Calculated properties

| crystal | space group | method | Tc (iso. Eliashberg, r2SCAN) [K] |
|---|---|---|---|
| orthorhombic NiZrSb | Pnma | isotropic Eliashberg theory in r2SCAN | 0.0 |